| Compound | Case | Theory | Remark | Result |
|---|---|---|---|---|
| process WH(g) + e⁻ → W⁺(g) + H(g) + 2e⁻ | - | CCSD(T)//ωB97X-D3(BJ) | not checked against measurements; includes a large, rough spin-orbit shift | 0 K thermochemical threshold energy 10.44 eV |
| the gas-phase dissociative electron attachment e⁻ + BiMe → Bi⁻ + CH3 | - | PBE0-D3(BJ)//ωB97X-D3(BJ) | not checked against measurements | 0 K thermochemical threshold energy 0.69 eV |
| amorphous oxide with a metal composition of In:Ga:Zn = 3:1:2 | Zn atom (bonded to 4 O; 3.81 Å from the defect) at an O vacancy (charge 0; the missing O was bonded to 1 In, 2 Ga and 1 Zn; nearest metals In at 1.7 Å, Ga at 2.0 Å, Zn at 2.1 Å, Ga at 2.2 Å and In at 3.7 Å) | LAK on r²SCAN geometries | such values missed their lab check; a learned potential made the glass; it may ionize in a larger cell | QCC C_Q for Zn-67 11.3 MHz |
| a-InGaZnO₄ at a low density of 5.24 g/cm³ | In atom (bonded to 5 O; 3.88 Å from the defect) at an O vacancy holding two H (charge 0; as two H on metals; the missing O was bonded to 2 Ga and 1 Zn; nearest metals Ga at 1.9 Å, Zn at 2.1 Å, Ga at 2.2 Å, In at 3.4 Å and Ga at 3.7 Å) | HSE06 on r²SCAN geometries | such values missed their lab check, which had only other elements; a learned potential made the glass | nuclear quadrupole interaction constant C_Q(¹¹⁵In) 301 MHz |